First-principles data

Crystal  Space group  Case  Method  DOS within ~0.4 eV of E$_F$ [states/eV per atom]  E(ε) − E(0) [meV atom⁻¹]
Ca$_2$Cu  Pnma, #62  uniaxial [100] strain of +1.2%  GGA-PBEsol  0.775  0.321